Computed values

CdInGaSe4 in #82 by SevenNet-l3i5 (machine-learned potential) -> bulk elastic modulus 30 GPa
SnPtSe4 in P-3m1 by DFT-PBE -> D(E) averaged from about 0.4 eV below to about 0.4 eV above EF 0.211 states/eV per atom